Computed values

In4Hf3O12 in P-1, #2
functional: HSE06
computed smallest direct gap: 4.32 eV
computed fundamental gap including spin–orbit effects: 4.32 eV
ρ: 8.46 g cm⁻³
ΔE vs. competing phases: 58 meV atom⁻¹

NaGaTe2 in I-42d, (101) surface, against: water
functional: band alignment in G0W0 (on r²SCAN's bands)
remark: from the mean of two faces 0.3 eV apart
quasiparticle ionisation energy (IE) from G_0W_0: 6.19 eV
EA (G0W0): 3.42 eV
conduction-band margin for H₂ generation at pH 7 from one-shot GW: 0.60 eV
OER overpotential χ(O₂) supplied by the G₀W₀ valence band edge at pH 7: 0.93 eV
limiting driving force for water splitting at pH 7 on the most stable surface (G0W0): 0.60 eV

MgRuP in Pnma, #62
functional: r2SCAN
lowest energy change on exchanging the positions of two dissimilar atoms: 2.02 eV

NaHfAu2 in P4/nmm, #129
functional: r2SCAN
ρ: 11.59 g cm⁻³
ΔE vs. competing phases: 162 meV atom⁻¹
cohesive energy (E_coh): 3.90 eV per atom
DOS at the Fermi level: 0.46 per eV per atom

MgGa2SiP4 in I-42m, (001) surface
functional: r2SCAN
surface energy: 1.1 J m⁻²

PrFeGe2 in P-1, #2
functional: r2SCAN
shear modulus: 41 GPa
Young's modulus: 107 GPa

BaIn2Se4 in Pnma, #62
functional: r²SCAN+rVV10
E_f: -1.2 eV per atom

KBa6SrBi3Te3 in R3, #146, (3-2-12)-oriented surface
functional: r²SCAN+rVV10
remark: may be polar
surface energy: 0.6 J m⁻²

Y2TeSe in P63/mmc, #194
functional: r²SCAN+rVV10
E_f: -1.9 eV per atom

GdNbO4 in C2/c
functional: r2SCAN
net spin moment: 0.0 μB per atom

Ba3Bi4O9 in R3, #146
functional: r²SCAN+U
net spin moment: 0.0 μB per atom

Cs2RbYH6 in Fm-3m, #225
functional: r2SCAN
E_f: -0.4 eV per atom

Ta3FeCo8 in C2/m
functional: r2SCAN
shear modulus: 87 GPa
Young's modulus: 234 GPa

Na23Sb7S31 in C2
functional: r2SCAN
net spin moment: 0.0 μB per atom

Zn3OF4 in P-4m2, #115
functional: r²SCAN+rVV10
ρ: 4.21 g cm⁻³
ΔE vs. competing phases: 192 meV atom⁻¹
cohesive energy (E_coh): 3.59 eV per atom

KNaB2Te2O10 in C2
functional: HSE06
computed smallest direct gap: 3.40 eV